{"compound": "Sc7Ni2Te2", "space_group": "Imm2", "method": "MGGAC", "density of states within about 0.4 eV of the Fermi level [states/eV per atom]": 0.751}
{"compound": "CaNi5Se6", "space_group": "C2/m", "method": "PET-OMat-S (machine-learned potential)", "bulk modulus [GPa]": 72}
{"compound": "Sc2VAsO8", "space_group": "I-4", "system": "under uniaxial strain of +1% in the [001] direction", "method": "DFT (LDA)", "remark": "doubtful", "hole mass (harmonic mean over directions) [m_e]": 2.506}
{"compound": "MgLu2HfO6", "space_group": "R3", "method": "DFT-PBEsol", "median energy of the optical transitions [eV]": 9.040}
{"compound": "SrS3", "space_group": "Aea2", "system": "+1.2% biaxial strain in the (001) plane", "method": "DFT (LDA)", "volume [Å³/atom]": 23.4}
{"compound": "Co2NiGeSi2", "space_group": "P4/mmm", "method": "DFT (LDA)", "density of states within about 0.2 eV of the Fermi level [states/eV per atom]": 0.701, "spin polarisation near the Fermi level [%]": -16.05, "largest spin moment on one atom [μB]": 0.234}
{"compound": "Ru3MoN2", "space_group": "P3m1", "method": "MS1", "volume [Å³/atom]": 11.2}
{"compound": "BaPdAuGa", "space_group": "R3m", "method": "WC", "computed band gap [eV]": 0.00}
{"compound": "Hf3Co6B3Si2Ge", "space_group": "Fmm2", "system": "-1.5% biaxial strain in the (001) plane", "method": "r2SCAN+rVV10+SOC", "computed band gap [eV]": 0.00}
{"compound": "Au3AgBi2In2", "space_group": "Pmmm", "method": "PET-MAD-S 1.6 (machine-learned potential)", "remark": "doubtful: it relaxed to a cell whose proportions differ from the given one's by over 8%", "volume [Å³/atom]": 22.6}
{"compound": "EuNi2Ga", "space_group": "P63/mmc", "method": "AM05+U", "density of states within about 0.2 eV of the Fermi level [states/eV per atom]": 0.574, "spin polarisation near the Fermi level [%]": 6.69, "largest spin moment on one atom [μB]": 6.743}
{"compound": "LiCa2RuO6", "space_group": "I4/m", "system": "under uniaxial strain of +1.6% in the [110] direction", "method": "DFT-HSE06", "remark": "doubtful: the cells may differ in a second way, such as a distortion that only some of them made, so their differences needn't come from the stated change", "volume [Å³/atom]": 11.1}
{"compound": "Zr3CrSi4C8", "space_group": "P1", "method": "optB88-vdW", "net moment [μB/atom]": 0.04}
{"compound": "CrSCl (chromium thiochloride)", "space_group": "P3m1", "system": "at a pressure of 4 GPa", "method": "rev-vdW-DF2", "change in volume [%]": -8.669}
{"compound": "Ca2IrNi3P4", "space_group": "P-4m2", "system": "at a pressure of 8 GPa", "method": "HISS+SOC", "density of states within about 0.2 eV of the Fermi level [states/eV per atom]": 0.333}
{"compound": "ZrCo6Ge4Si2", "space_group": "P-6m2", "system": "+2% biaxial strain parallel to (0001)", "method": "DFT-r2SCAN", "density of states within about 0.4 eV of the Fermi level [states/eV per atom]": 0.573, "energy relative to the unstrained cell [meV/atom]": 10.35, "mean in-plane stress, positive in tension [GPa]": 6.511}